DFT results

Calculations on ZrTiMoPd (F-43m) with r2SCAN yield an electronic DOS at the Fermi energy of 0.44 per eV per atom. With r2SCAN, we obtain for V₃Mn₂Ga₂ (#166) an electronic DOS at the Fermi energy of 0.19 per eV per atom.